Formula	System	Functional	Remark	Result
hydroxylated wurtzite ZnO(0001), with 5.6 bridging OH per nm²	surface Zn atom (bonded to 3 O, and to O of the adsorbate; 1.3 Å below the adsorbate-free surface's top heavy atom) beside the adsorbed product of the step O-ZnEt* + H2O2 → O-Zn(OEt)* + H2O (earlier: ZnEt2 binds at O-H and loses Et as C2H6), coverage 0.92 per nm²	r2SCAN+rVV10	the slab has an unscreened polarization field; the product may have lower forms	shortest bond length Zn-O 1.96 Å; longest bond length Zn-O 2.01 Å; bond length Zn-O (to the adsorbate) 1.98 Å
a-InGaZnO4 with OH coverage of 6.9 nm⁻²	surface Zn atom (bonded to 4 O; 2.6 Å below the adsorbate-free surface's top heavy atom) beside the adsorbed product of the step O-BCl2* + H2O → O-BCl(OH)* + HCl (earlier: BCl3 binds at O-H and loses Cl as HCl), areal coverage of 0.86 per square nanometer	r2SCAN+rVV10	one small patch, and a learned potential made the glass; the surface is metastable, as it has a lower form; the product may have lower forms	shortest bond length Zn-O 1.90 Å; longest bond length Zn-O 2.02 Å